Computed values

When orthorhombic magnesium chloride (space group Pnnm) (temperature: 300) is calculated with Boltzmann equation in PET-OMAD (on a structure that the potential relaxed and DFT didn't), the mean free path above which phonons carry half of the heat at room temperature (Boltzmann transport, machine-learned potential) is 6.5 nm.

We ran Boltzmann equation in PET-MAD (on a structure that the potential relaxed and DFT didn't) on FePS (space group P21/c) (temperature: 300, grain: 50) and found that its mean free path above which phonons carry half of the heat at room temperature (Boltzmann transport, machine-learned potential) is 80.3 nm and its average lattice thermal conductivity at room temperature for a grain size of 50 nm (BTE, machine-learning potential) is 25.9 W m⁻¹ K⁻¹.

When alpha-cristobalite GeO2 (space group P41212) (temperature: 300) is calculated with Boltzmann equation in PET-MAD (on a structure that the potential relaxed and DFT didn't), the mean free path above which phonons carry half of the heat at room temperature (Boltzmann transport, machine-learned potential) is 18.8 nm.

We ran Boltzmann equation in PET-OMat (on a structure that the potential relaxed and DFT didn't) on tetragonal AcZnAsO (space group P4/nmm) (temperature: 300) and found that its mean free path above which phonons carry half of the heat at room temperature (Boltzmann transport, machine-learned potential) is 16.4 nm.

We ran Boltzmann equation in PET-MAD (on a structure that the potential relaxed and DFT didn't) on monoclinic Mg4PtO6 (space group C2/m) (temperature: 300, grain: 20) and found that its mean free path above which phonons carry half of the heat at room temperature (Boltzmann transport, machine-learned potential) is 41.5 nm and its average lattice thermal conductivity at room temperature for a grain size of 20 nm (BTE, machine-learning potential) is 4.1 W m⁻¹ K⁻¹.

We ran Boltzmann equation in PET-MAD (on a structure that the potential relaxed and DFT didn't) on orthorhombic MgSiS3 (space group C222) (temperature: 300) and found that its mean free path above which phonons carry half of the heat at room temperature (Boltzmann transport, machine-learned potential) is 75.4 nm.

When tetragonal YBiOSe2 (space group P4/nmm) (temperature: 300) is calculated with Boltzmann equation in PET-MAD (on a structure that the potential relaxed and DFT didn't), the mean free path above which phonons carry half of the heat at room temperature (Boltzmann transport, machine-learned potential) is 6.6 nm.

When tetragonal CuAl4Sb3Te2 (space group I-4m2) (temperature: 300) is calculated with Boltzmann equation in PET-MAD (on a structure that the potential relaxed and DFT didn't), the mean free path above which phonons carry half of the heat at room temperature (Boltzmann transport, machine-learned potential) is 141.9 nm.

We ran Boltzmann equation in PET-MAD (on a structure that the potential relaxed and DFT didn't) on monoclinic K2PtO3 (space group C2/m) (temperature: 300) and found that its mean free path above which phonons carry half of the heat at room temperature (Boltzmann transport, machine-learned potential) is 4.3 nm.

We ran Boltzmann equation in PET-MAD (on a structure that the potential relaxed and DFT didn't) on monoclinic ZnGeP2O8 (space group C2/m) (temperature: 300) and found that its mean free path above which phonons carry half of the heat at room temperature (Boltzmann transport, machine-learned potential) is 3.8 nm.

We ran Boltzmann equation in PET-OMAD (on a structure that the potential relaxed and DFT didn't) on tetragonal zirconia (space group P4_2/nmc) (temperature: 300) and found that its mean free path above which phonons carry half of the heat at room temperature (Boltzmann transport, machine-learned potential) is 3.2 nm.

When tetragonal La4O4TeSe (space group P4/mmm) (temperature: 300) is calculated with Boltzmann equation in PET-MAD (on a structure that the potential relaxed and DFT didn't), the mean free path above which phonons carry half of the heat at room temperature (Boltzmann transport, machine-learned potential) is 25.2 nm.

We ran Boltzmann equation in PET-MAD (on a structure that the potential relaxed and DFT didn't) on Na3InO2F2 (space group R-3m) (temperature: 300) and found that its mean free path above which phonons carry half of the heat at room temperature (Boltzmann transport, machine-learned potential) is 12.6 nm.

We ran Boltzmann equation in PET-OMAD (on a structure that the potential relaxed and DFT didn't) on orthorhombic PtGeSe (space group Pca2_1) (temperature: 300) and found that its mean free path above which phonons carry half of the heat at room temperature (Boltzmann transport, machine-learned potential) is 124.5 nm.

We ran Boltzmann equation in PET-OMAD (on a structure that the potential relaxed and DFT didn't) on orthorhombic palladium dioxide (space group Pnnm) (temperature: 300) and found that its mean free path above which phonons carry half of the heat at room temperature (Boltzmann transport, machine-learned potential) is 62.3 nm.

We ran Boltzmann equation in PET-OMat (on a structure that the potential relaxed and DFT didn't) on rhombohedral CdNiF6 (space group R-3) (temperature: 300) and found that its mean free path above which phonons carry half of the heat at room temperature (Boltzmann transport, machine-learned potential) is 36.3 nm.